Simulation summary

ScZnCrO4 in Imma, neutral Sc-on-Zn antisite, 28-atom cell
functional: hybrid DFT (HSE06)
remark: doubtful
net magnetic moment of the simulation cell (spin only): 0.000 μB
largest local magnetic moment (spin contribution): 2.792 μB

ZrNb2N3 in R32, neutral Nb-on-Zr antisite, 48-atom cell, from the pure elements
functional: PET-MAD-S 1.6 (machine-learned potential)
energy of formation: 1.29 eV

Ca$_{2}$W$_{2}$N$_{5}$ in C2/m, (110)-oriented surface, film thickness 14.0 Å
functional: optB88-vdW
VBM depth below vacuum: 2.23 eV

Ti4ZnN2 in Cmcm, neutral O interstitial, 42-atom cell, from the pure elements
functional: r2SCAN+D3(BJ)
energy of formation: -3.14 eV

Pb$_{3}$CdS$_{2}$Se$_{2}$ in R-3m, (11-20)-oriented surface, film thickness 4.2 Å
functional: DFT-PBEsol
surface energy σ: 0.24 J/m^2

SnSi6C in P1, neutral Si-on-C antisite, 32-atom cell
functional: GFN1-xTB (tight binding)
computed ε(lowest unoccupied) − ε(highest occupied): 0.000 eV

CaY$_{3}$Bi$_{4}$ in P2/c, (110)-oriented surface, film thickness 11.2 Å
functional: DFT-PBEsol
remark: doubtful
density of electronic states g(E) within roughly 0.2 eV on either side of the Fermi level: 0.634 states/eV per atom

Ga$_{6}$PAs$_{3}$Sb$_{2}$ in C222, neutral O interstitial defect, 24-atom supercell, referenced to the pure elements
functional: DFT (r2SCAN)
energy of formation: -1.64 eV

Mn3Fe3Ge2 in P-6m2
functional: hybrid DFT (HSE06)
remark: doubtful: the cells may be in different spin or electronic states, so their differences needn't come from the stated change
density of electronic states g(E) within roughly 0.4 eV on either side of the Fermi level: 0.343 states/eV per atom
electron spin polarization in an energy window around E$_{F}$: -26.89 %
largest local magnetic moment (spin contribution): 3.902 μB

CsNaTiO$_{3}$ in Cmcm, H replacing O (6-fold site), 1/18 substitution
functional: DFT (r2SCAN)
net magnetic moment of the simulation cell (spin only): 1 μB
largest local magnetic moment (spin contribution): 0.639 μB

MoRhPt in I4mm, neutral missing Pt atom, 27 atoms/cell
functional: hybrid DFT (HSE06)
density of electronic states g(E) within roughly 0.4 eV on either side of the Fermi level: 0.631 states/eV per atom

Ta$_{4}$NbPt in Amm2
functional: DFT-PBEsol
formation energy per atom: -0.24 eV per atom

Ta$_{2}$VO$_{6}$ in C2/m
functional: rSCAN
remark: doubtful: it includes the strain energy of another functional's geometry
formation energy per atom: -2.90 eV per atom

TlSbO$_{4}$ in Cmmm, (100)-oriented surface, film thickness 6.9 Å
functional: PET-MAD-S 1.6 (machine-learned potential)
surface energy σ: 1.66 J/m^2

Sc$_{7}$SnGeTe$_{2}$ in Cm
functional: DFT-PBEsol
density of electronic states g(E) within roughly 0.4 eV on either side of the Fermi level: 1.076 states/eV per atom
excess enthalpy over a mechanical mixture of Imm2 Sc$_{7}$Ge$_{2}$Te$_{2}$ and Imm2 Sc$_{7}$Sn$_{2}$Te$_{2}$: 2.404 meV per atom

SnGeTe3 in P-31m, sheet, 2 layers
functional: HISS
density of electronic states g(E) within roughly 0.2 eV on either side of the Fermi level: 0.366 states/eV per atom

Ra2MgF6 in I4/mmm, (100) surface, 6.1 Å film
functional: hybrid DFT (HSE06)
electron affinity: 1.62 eV

M-type GdTaO$_{4}$, Se replacing Ta, 1/4 substitution
functional: MACE-MPA-0 (machine-learned potential)
energy of substitution: 8.49 eV

TaIrO$_{4}$ in C2/m, (100)-oriented surface, film thickness 5.9 Å
functional: r2SCAN+D3(BJ)-ATM
electron affinity: 5.25 eV

Ru3Sn2S2 in R-3m, neutral H interstitial, 28-atom cell
functional: DFT-PBEsol
density of electronic states g(E) within roughly 0.4 eV on either side of the Fermi level: 0.787 states/eV per atom

Nb3Cr5N4 in P4mm, V substituting for Cr (site 2 of 5), 1 in 20
functional: DFT-PBEsol
remark: doubtful
energy of substitution: -0.43 eV

In$_{4}$Se$_{3}$S in P3m1
functional: vdW-DF-C09
elastic stiffness coefficient c$_{13}$: 18.81 GPa
elastic stiffness coefficient c$_{33}$: 44.86 GPa
elastic stiffness coefficient c$_{44}$: 13.86 GPa
Poisson's ratio (Voigt–Reuss–Hill average): 0.280

Cd$_{7}$SSe$_{2}$Te$_{4}$ in Cm, Mn replacing Cd (site 4 of 7), 1/14 substitution
functional: r2SCAN+rVV10
energy of substitution: -0.33 eV

Hg$_{2}$Zn$_{3}$Se$_{5}$ in Cm, neutral Zn on the Hg site, 30 atoms/cell
functional: hybrid DFT (HSE06)
mean outward NN displacement Δr around the defect: -0.155 Å
maximum host-atom displacement: 0.171 Å

Sc$_{3}$Ru$_{2}$IrAl$_{3}$ in P-62m, (10-10)-oriented surface, film thickness 17.6 Å
functional: hybrid DFT (HSE06)
computed bandgap: 0.00 eV

CsAuTe$_{2}$Se in C2/c, neutral missing Te atom, 40-atom supercell, referenced to the pure elements
functional: r2SCAN+rVV10
energy of formation: 0.43 eV

In$_{4}$Al$_{4}$P$_{3}$As$_{5}$ in Cm, neutral As on the Al site (next to 2 As and 2 P), 32 atoms/cell
functional: DFT-PBEsol
computed largest E$_{g}$ near the Fermi energy: 0.310 eV
computed ε(lowest unoccupied) − ε(highest occupied): 0.310 eV

TiPt$_{3}$Se$_{8}$ in P-3m1, neutral Ti on the Pt site (site 1 of 2), 36-atom supercell, referenced to the pure elements
functional: rVV10
energy of formation: -1.52 eV

Cu$_{3}$In$_{2}$ in P-3m1, (0001)-oriented surface, film thickness 10.8 Å
functional: r2SCAN+rVV10
computed bandgap: 0.00 eV

In$_{4}$Sn in P4/nbm
functional: DFT-PBEsol
average volume per atom: 27.2 Å³/atom

CaTeO$_{4}$ in I4$_{1}$/a
functional: HSE06@PBE
computed largest E$_{g}$ near the Fermi energy: 4.085 eV
computed ε(lowest unoccupied) − ε(highest occupied): 4.085 eV

hexagonal close-packed Al
functional: hybrid DFT (HSE06)
computed bandgap: 0.00 eV
experimental value: Al (Fm-3m): band gap = 0 eV (a metal, no gap)